Calculated properties

Mo2Ga3B2 [Cmmm], (010) surface
functional: r2SCAN+rVV10
E_surf: 0.56 J m-2

YPt [Pm-3m], (211) surface
functional: r2SCAN
E_surf: 1.20 J m-2

ZrNiGa [P6̄2m], (101̄1) surface, non-spin-polarized
functional: r2SCAN
E_surf: 2.00 J m-2

CaYbNi₄ [F4̄3m], (100) surface
functional: r2SCAN+rVV10
E_surf: 1.68 J m-2

Cs2Lu6In9 [Cmmm], (001) surface, another cut
functional: PBE
E_surf: 0.28 J m-2

BaThB₂C₂ [C2/m], (112̄) surface
functional: r2SCAN
E_surf: 0.71 J m-2

Ca2AcMg4Ge4 [Immm], (121) surface
functional: r2SCAN
E_surf: 0.72 J m-2

CaAcSi₂ [Pmmn], (001) surface
functional: r2SCAN
E_surf: 0.59 J m-2

NaZr₃P₄ [R3̄m], (0001) surface, alternate slab termination
functional: r2SCAN
E_surf: 0.89 J m-2

CsNiGe [Pnma], (103) surface, non-spin-polarized
functional: r2SCAN
E_surf: 0.33 J m-2

BaInGeH [R3m], (0001) surface
functional: r2SCAN+rVV10
E_surf: 0.41 J m-2

Er₄Pt₃ [R3̄m], (0001) surface
functional: r2SCAN
E_surf: 0.97 J m-2

Sr₁₂O₁₁ [P4/mmm], (110) surface
functional: r2SCAN+rVV10
E_surf: 0.64 J m-2

CaPt [Pm3̄m], (211) surface
functional: PBE
E_surf: 0.87 J m-2

Mg₅Pd₄Pt₂Hg [P4mm], (001) surface, alternate slab termination
functional: r2SCAN
E_surf: 1.18 J m-2

La3ThN4 [R-3m], (01-18) surface
functional: PBE
E_surf: 0.69 J m-2

BaY₂Au₃Si₃ [P6̄m2], (0001) surface, alternate slab termination
functional: PBE
E_surf: 0.91 J m-2

tantalum diarsenide [C2/m], (201̄) surface
functional: r2SCAN+rVV10
E_surf: 1.42 J m-2

CaOsSi₃ [I4mm], (112) surface
functional: r2SCAN
E_surf: 1.33 J m-2

La₃PbO [Pm3̄m], (111) surface
functional: r2SCAN
E_surf: 0.88 J m-2

CaAlGeH [P3m1], (011̄2) surface
functional: r2SCAN+rVV10
remark: may be polar
E_surf: 1.05 J m-2

ThRh [Cmcm], (111) surface
functional: r2SCAN+rVV10
E_surf: 1.45 J m-2

La3Tl5 [Cmcm], (110) surface
functional: PBE
E_surf: 0.70 J m-2

calcium magnesium nitride [P3̄m1], (0001) surface
functional: r2SCAN
E_surf: 0.95 J m-2